| Compound | Space group | System | Theory | Result | lab value |
|---|---|---|---|---|---|
| ScAlSi2O7 | C2 | - | MACE-MPA-0 (machine-learned potential) | modulus of rigidity (Hill average) 73.67 GPa; Hill-averaged Young's modulus 192.7 GPa; polycrystalline Poisson's ratio ν (Hill average) 0.308; longitudinal wave velocity of the polycrystalline aggregate 8.870 km/s; transverse wave speed c_T in a polycrystalline solid 4.676 km/s; Θ_D (elastic) 705.1 K | - |
| PbCdSeTe | Amm2 | at 2 GPa | GGA-PBEsol | longest Pb bond length in the first coordination shell 3.161 Å; relative change in volume ΔV/V_0 -4.309 % | - |
| B2 ScAg | Pm-3m | - | GGA-PBEsol | lattice parameter a 3.385 Å; mass per unit volume 6.545 g/cm³; mean nearest-neighbour (NN) spacing 2.931 Å | a = 3.412 Å (CsCl type, 298 K) |
| GeYSbSe4 | I-4m2 | - | LDA | V/N 25.1 A^3/atom | - |